Computed values

Task: estimate the DFT (r2SCAN) result for interstitial H near the interface of HfO2 on In-terminated InP(001) (1.5 Å into the InP from interface 2, the lower cation-terminated (001) face of InP against HfO2, bonded to 1 P at charge +1, bonded to 1 P at charge -1) (remark: one site in one model; shallow levels aren't counted).
Answer: charge state stable throughout the band gap of InP 1 e